First-principles data

Q: What does PBEsol with the coupling to phonons give for pyrite-type silicon diphosphide (space group Pa-3, No. 205)?
A: The electronic heat capacity coefficient γ_el is 1.18 mJ/(mol K²).

Q: What does r2SCAN meta-GGA give for HfZr (space group P-6m2)?
A: The formation energy from the elements is 0.01 eV per atom.

Q: What does HSE06 hybrid DFT give for Sr4BN3F2 (space group R-3m, No. 166)?
A: The calculated direct band gap is 2.86 eV.

Task: estimate the DFT (PBEsol) result for ThHS (space group P4/nmm, No. 129).
Answer: electron-phonon resistivity at 300 K 28.3 micro-ohm cm

Q: What does a learned potential, at 300 K with vibrations, on a structure that the potential relaxed and DFT didn't give for Pb3Nb2Zr3As (space group P63/mcm, No. 193)?
A: The MLIP atomic volume at room temperature with phonon contributions is 20.65 Å³/atom.

Task: estimate the r2SCAN+rVV10 result for SrCaPd10H (space group Cmmm).
Answer: ρ 9.03 g/cm³, energy above the convex hull of competing phases 44 meV/atom, E_coh per atom 4.25 eV per atom and electronic density of states at the Fermi level N(E_F) 0.86 per eV per atom

Q: What does r2SCAN meta-GGA give for Sc2GeB2 (space group Cmmm, No. 65)?
A: The ρ is 4.65 g/cm³, the energy above the convex hull of competing phases is 197 meV/atom, the E_coh per atom is 5.57 eV per atom and the electronic density of states at the Fermi level N(E_F) is 0.44 per eV per atom.

Task: estimate the r2SCAN+rVV10 result for Na2LiSbSe3 (space group P213).
Answer: energy above the convex hull of competing phases 38 meV/atom

Task: estimate the vdW-DF-cx result for Ge2As2Te2Se3 (space group P-3m1, No. 164).
Answer: formation energy from the elements -0.15 eV per atom

Q: What does DFT (PBEsol) give for Zr2NaN3 (space group Immm, No. 71)?
A: The formation energy from the elements is -1.44 eV per atom.

Q: What does r2SCAN meta-GGA give for Ti2(CN2)N2 (space group P-3m1)?
A: The high-frequency dielectric constant is 9.13.

Task: estimate the phonons alone in r2SCAN, at 300 K result for vanadium phosphide (space group P-6m2, No. 187).
Answer: r2SCAN electron mean free path at room temperature 13.3 nm

Task: estimate the r2SCAN+rVV10 result for cesium dibromoiodide (space group Pnma, No. 62).
Answer: principal EFG component V_zz at I 160.24 10²¹ V/m², iodine quadrupole asymmetry parameter 0.02 and ¹²⁷I NQR frequency ν_2 (±3/2 ↔ ±5/2) 799.7 MHz

Q: What does DFT (PBEsol) give for scheelite lutetium orthovanadate?
A: The static dielectric constant is 16.9.

Task: estimate the r2SCAN+rVV10 result for aluminum niobate (space group Pbcn, No. 60).
Answer: V/N 10.0 Å³/atom

Q: What does r2SCAN meta-GGA give for vanadium antimonate (space group C2, No. 5)?
A: The magnetic moment is 0.00 Bohr magnetons per atom.

Q: What does r2SCAN+rVV10 give for Th2BiN2 (space group I4/mmm, No. 139)?
A: The transparency bandwidth above the lowest plasmon energy is 0.09 eV, the bandwidth of hyperbolic dispersion is 1.31 eV, the C* (CIE L*C*h) is 15, the CIELAB L* is 53, the a* (+ red, − green) is -3 and the color coordinate b* is -15.

Q: What does r2SCAN meta-GGA give for HgPd2Ca2 (space group Immm, No. 71)?
A: The V/N is 22.5 Å³/atom.

Q: What does HSE06 hybrid DFT give for Tl3SeI (space group R-3)?
A: The calculated direct band gap is 1.72 eV.

Task: estimate the r2SCAN+rVV10 result for PtCs2Cl4F (space group P4/mmm, No. 123).
Answer: magnetic moment 0.00 Bohr magnetons per atom

Q: What does DFT-LDA give for NaAlSiS4 (space group I-4)?
A: The magnetic moment is 0.00 Bohr magnetons per atom.

Q: What does r2SCAN meta-GGA give for Ca4N2S (space group Fd-3m, No. 227)?
A: The magnetic moment is 0.00 Bohr magnetons per atom.

Task: estimate the r2SCAN meta-GGA result for CsGaOCl2 (space group Pbcm) (temperature: 300).
Answer: maximum directional lattice thermal conductivity at room temperature from the Boltzmann transport equation with r2SCAN 1.50 W/mK, lattice contribution to the thermal conductivity along the least conducting axis at room temperature, calculated by solving the BTE with the r²SCAN functional 0.49 W/mK, max/min LTC anisotropy at room temperature (DFT-r2SCAN + BTE) 3.06, r2SCAN-BTE orientationally averaged lattice thermal conductivity at room temperature in the isotopically pure limit 0.85 W/mK, mean ratio of phonon line width to phonon frequency at room temperature (DFT-BTE, r2SCAN) 4.5 % and relative coherence contribution to the lattice thermal conductivity at room temperature (BTE, r2SCAN) 16 %

Task: estimate the HSE06 hybrid DFT result for GaMgLiTeO6 (space group R3, No. 146).
Answer: V/N 10.0 Å³/atom